First-principles data

When the (10-11) surface of Cu3TaSe3S [R3m] is calculated with DFT-r2SCAN (remark: may be polar), the surface energy γ is 0.65 J/m2.
When PbMgO$_3$ [No. 161] (light: lamp, lifetime: 1, gap: HSE06, bands: semilocal) is calculated with a photovoltaic cell's simulation (drift-diffusion, with HSE06's gap and AMSET on r2SCAN's bands), the power conversion efficiency under lamp illumination is 11.6 %, the open-circuit voltage under lamp illumination is 1.00 V, the J$_{sc}$/P$_{in}$ under the lamp is 150 mA/W and the fill factor (FF) under the lamp is 77 %.
When Ba5C2F2 [P21/m] is calculated with DFT-r2SCAN, the formation energy is -1.41 eV/atom.
When CdFe$_2$Mo$_2$O$_{10}$ [No. 14] is calculated with r2SCAN+U, the formation energy is -1.75 eV/atom.
When FeIr2 [P-3m1] is calculated with DFT-r2SCAN, the G is 140 GPa and the Young's modulus (Y) is 361 GPa.
When Fe$_7$O$_8$(OH)$_4$ [No. 8] is calculated with r2SCAN+U+rVV10, the D$_{calc}$ is 4.05 g cm⁻³.
We ran r2SCAN+U+rVV10 on AgMnSbO4F2 [P21/c] and found that its volume per atom is 12.0 A^3/atom.
We ran DFT-r2SCAN on the TiVN$_2$ (010) surface [No. 59] and found that its surface energy γ is 1.46 J/m2.
When NaCrSe2 [R-3m] is calculated with DFT-r2SCAN, the formation energy is -1.11 eV/atom.
When ZnBe$_5$N$_4$ [No. 160] is calculated with DFT-HSE06, the theoretical minimum direct band gap is 4.33 eV.
When MnPdGe$_2$ [No. 11] is calculated with DFT-r2SCAN, the formation energy is -0.24 eV/atom.
We ran DFT-r2SCAN on Zr$_2$Nb$_4$Mn$_{12}$Ga$_9$C$_9$ [No. 12] and found that its maximum local moment m$_{max}$ is 2.46 μ_B, its J$_s$ is 0.00 T, its abs(P(E$_F$)) is 0.00 % and its E(lowest non-FM order) − E(FM) is -21 meV per magnetic atom.
We ran DFT-r2SCAN on Sn$_5$C [No. 6] and found that its D$_{calc}$ is 5.18 g cm⁻³, its E$_{compound}$ − E$_{competing}$ phases is 72 meV per atom, its cohesive energy is 3.91 eV/atom and its density of states at the Fermi energy is 0.06 per eV per atom.
When Ti2SiS5 [R-3m] is calculated with r2SCAN+rVV10, the volume per atom is 19.4 A^3/atom.
When La$_4$Zn$_5$P [No. 63] is calculated with DFT-r2SCAN, the formation energy is -0.62 eV/atom.
We ran DFT-r2SCAN on Ni$_2$NbSi [No. 166] and found that its D$_{calc}$ is 7.92 g cm⁻³, its E$_{compound}$ − E$_{competing}$ phases is 93 meV per atom, its cohesive energy is 5.64 eV/atom and its density of states at the Fermi energy is 0.54 per eV per atom.
When MnTi₆C₆N [R3̄, rhombohedral] is calculated with DFT-r2SCAN, the maximum local moment m$_{max}$ is 2.42 μ_B, the J$_s$ is 0.00 T, the abs(P(E$_F$)) is 0.00 % and the E(lowest non-FM order) − E(FM) is -38 meV per magnetic atom.
When ferrous oxide (FeO) [No. 15] is calculated with r2SCAN+U, the G is 63 GPa and the Young's modulus (Y) is 167 GPa. As measured, FeO (cubic, Fm-3m) has a shear modulus of 46.8 GPa (single crystal, isotropic average from single-crystal constants, nonstoichiometric wüstite, zero-pressure value of linear fit, GHz ultrasonic interferometry).
When Ca$_2$RuIn [No. 12] is calculated with DFT-r2SCAN, the D$_{calc}$ is 4.30 g cm⁻³, the E$_{compound}$ − E$_{competing}$ phases is 164 meV per atom, the cohesive energy is 3.40 eV/atom and the density of states at the Fermi energy is 0.55 per eV per atom.
When GaCrMoTe$_4$ [No. 2] is calculated with r2SCAN+rVV10, the D$_{calc}$ is 6.63 g cm⁻³, the E$_{compound}$ − E$_{competing}$ phases is 81 meV per atom, the cohesive energy is 3.56 eV/atom and the density of states at the Fermi energy is 0.17 per eV per atom.
When NiCr$_3$O$_6$ [No. 2] is calculated with r2SCAN+U, the maximum local moment m$_{max}$ is 2.40 μ_B, the J$_s$ is 0.00 T and the E(lowest non-FM order) − E(FM) is -11 meV per magnetic atom.
When NiIr$_2$O$_5$ [No. 8] is calculated with r2SCAN+U, the D$_{calc}$ is 10.30 g cm⁻³, the E$_{compound}$ − E$_{competing}$ phases is 111 meV per atom and the density of states at the Fermi energy is 0.37 per eV per atom.
When TlCu$_3$Ti$_2$S$_5$ [No. 187] is calculated with DFT-r2SCAN, the bulk modulus K is 59 GPa.
When ZnTi$_4$N$_3$ [No. 194] is calculated with DFT-r2SCAN, the volume per atom is 11.2 A^3/atom.
When CaY2NiO5 [P21/c] is calculated with r2SCAN+U, the volume per atom is 12.8 A^3/atom.
We ran DFT-r2SCAN on Sr2IrSiSe6 [P21] and found that its formation energy is -1.20 eV/atom.
We ran DFT-r2SCAN on LiLa$_3$HfTiO$_9$ [No. 7] and found that its formation energy is -3.56 eV/atom.
We ran r2SCAN+U on bixbyite Ti2O3 [Ia-3] and found that its maximum local moment m$_{max}$ is 0.73 μ_B, its J$_s$ is 0.42 T and its E(lowest non-FM order) − E(FM) is 4 meV per magnetic atom.
We ran DFT-r2SCAN on ZnScNb$_2$N$_5$ [No. 10] and found that its D$_{calc}$ is 5.31 g cm⁻³, its E$_{compound}$ − E$_{competing}$ phases is 53 meV per atom and its cohesive energy is 5.85 eV/atom.
When Ba$_5$Ir$_2$O$_{10}$ [No. 20] is calculated with DFT-r2SCAN, the formation energy is -2.19 eV/atom.
When AgGa$_2$ZrO$_6$ [No. 13] is calculated with DFT-r2SCAN, the D$_{calc}$ is 6.51 g cm⁻³, the E$_{compound}$ − E$_{competing}$ phases is 67 meV per atom, the cohesive energy is 5.28 eV/atom and the density of states at the Fermi energy is 0.10 per eV per atom.
We ran DFT-r2SCAN on NiAl3O6 [R3] and found that its D$_{calc}$ is 4.52 g cm⁻³, its E$_{compound}$ − E$_{competing}$ phases is 42 meV per atom and its cohesive energy is 5.95 eV/atom.